| crystal | space group | functional | Zr 4d orbital occupancy per atom | barycentre of the filled part of the Zr 4d band referenced to the Fermi energy [eV] | Cu 3d orbital occupancy per atom | barycentre of the filled part of the Cu 3d band referenced to the Fermi energy [eV] |
|---|---|---|---|---|---|---|
| ZrCu | Pnma | r2SCAN meta-GGA | 3.2 | -1.85 | 9.6 | -3.60 |